{"compound": "LiHfNO", "space_group": "P-6m2", "method": "DFT (r2SCAN)", "conduction-band effective mass [m_0]": 0.56}
{"compound": "Cd2Zn2Se3Te", "space_group": "Cm", "method": "HSEsol", "conduction-band effective mass [m_0]": 0.11}
{"compound": "TaPd3Si2", "space_group": "P4/mmm", "method": "hybrid DFT (HSE06)", "calculated VBM–CBM gap [eV]": 0.00}
{"compound": "SrCu3Si2", "space_group": "P6/mmm", "method": "DFT (PBEsol)", "formation energy from the elements [eV/atom]": -0.21}
{"compound": "hexagonal molybdenum ditelluride", "system": "-1% uniaxial strain along [0001]", "lab value": "unstrained MoTe2 (P63/mmc): band gap 1.0 eV (indirect, bulk)", "method": "DD-r2SCANH", "calculated VBM–CBM gap [eV]": 1.06}
{"compound": "In2Al2PAs3", "space_group": "R3m", "method": "HISS", "remark": "without LO-TO splitting", "highest phonon wavenumber at q = 0 (without LO–TO splitting) [1/cm]": 387}
{"compound": "Hg2Zn3Se5", "space_group": "R3m", "method": "hybrid DFT (HSE06)", "calculated smallest direct gap [eV]": 0.692}
{"compound": "Cu2CdSiSe3Te", "space_group": "Cm", "method": "DFT (PBEsol)", "calculated smallest direct gap [eV]": 0.302}
{"compound": "Ta2NiIrPt2Zn2", "space_group": "C222", "system": "+1.6% biaxial strain in the (001) plane, other dimensions held", "method": "DFT (r2SCAN)", "remark": "without LO-TO splitting", "highest phonon wavenumber at q = 0 (without LO–TO splitting) [1/cm]": 214}
{"compound": "IrSi (iridium monosilicide)", "space_group": "P4/nmm", "method": "DFT (r2SCAN)", "density of states within about 0.2 eV of the Fermi energy [states/eV per atom]": 0.557, "mean Fermi velocity ⟨vF⟩ [10⁵ m/s]": 5.485}
{"compound": "Ag2AlGaSe2Te2", "space_group": "C2", "method": "hybrid DFT (HSE06)", "calculated smallest direct gap [eV]": 1.682}
{"compound": "Y6InSnC2", "space_group": "Fm-3m", "method": "hybrid DFT (HSE06)", "isotropic Poisson ratio (VRH)": 0.173, "vL (polycrystal) [km/s]": 5.698, "transverse acoustic velocity vT in polycrystalline form [km/s]": 3.584, "Debye temperature from elastic constants [K]": 410.6}